Calculated properties

Q: What does DFT-PBEsol give for trigonal Co2Ni6Si3Ge (space group P3m1) (under an applied pressure of 10 GPa)?
A: The D(E) averaged from about 0.4 eV below to about 0.4 eV above EF is 0.598 states/eV per atom.

Q: What does DFT-PBE give for orthorhombic W6Ir5Pt (space group Pmm2) (under an applied pressure of 2.5 GPa)?
A: The D(E) averaged from about 0.4 eV below to about 0.4 eV above EF is 0.571 states/eV per atom.

Task: estimate the vdW-DF-C09 result for Ru4Rh2CoIrAl8 (space group Cmmm).
Answer: D(E) averaged from about 0.4 eV below to about 0.4 eV above EF 0.450 states/eV per atom

Q: What does SCAN give for orthorhombic Zr2S3Te (space group Pmn2_1) (-1% isotropic strain within the (010) plane) (remark: doubtful)?
A: The D(E) averaged from about 0.4 eV below to about 0.4 eV above EF is 0.288 states/eV per atom.

Task: estimate the RPBE result for cubic NiSnSe (space group P2_13) (in the unit cell of PtSnSe).
Answer: D(E) averaged from about 0.4 eV below to about 0.4 eV above EF 0.483 states/eV per atom

Q: What does rev-vdW-DF2 give for orthorhombic InAu3O2 (space group Pmma) (uniaxially strained by +0.75% along [001])?
A: The D(E) averaged from about 0.4 eV below to about 0.4 eV above EF is 0.193 states/eV per atom.

Q: What does DFT-r2SCAN give for tetragonal Fe13Co3 (space group P4/mmm) (+3% isotropic strain within the (001) plane)?
A: The D(E) averaged from about 0.4 eV below to about 0.4 eV above EF is 0.532 states/eV per atom, the degree of spin polarisation around EF is -50.88 %, the maximum local spin moment is 2.807 μB, the strain energy is 14.54 meV/atom and the average in-plane stress (tensile positive) is 7.009 GPa.

Q: What does BLYP+U give for tetragonal Ba2FeTeO6 (space group I4/mmm)?
A: The D(E) averaged from about 0.4 eV below to about 0.4 eV above EF is 0.063 states/eV per atom, the degree of spin polarisation around EF is -33.54 % and the maximum local spin moment is 4.005 μB.

Task: estimate the DFT-PBE result for In5BN3P3 (space group Cm).
Answer: D(E) averaged from about 0.4 eV below to about 0.4 eV above EF 0.120 states/eV per atom

Q: What does DFT (LDA) give for SbTaC2 (space group P3m1)?
A: The D(E) averaged from about 0.4 eV below to about 0.4 eV above EF is 0.258 states/eV per atom.

Task: estimate the DFT (LDA) result for orthorhombic PtNi6CuAl8 (space group Pmmm) (uniaxially strained by -0.5% along [001]).
Answer: D(E) averaged from about 0.4 eV below to about 0.4 eV above EF 0.341 states/eV per atom, strain energy 0.041 meV/atom and applied uniaxial stress (σ > 0 for tension) -0.340 GPa

Task: estimate the DFT-r2SCAN result for TiVO4 (space group Pc) (+3% biaxial strain in the (010) plane).
Answer: D(E) averaged from about 0.4 eV below to about 0.4 eV above EF 0.264 states/eV per atom and maximum local spin moment 1.046 μB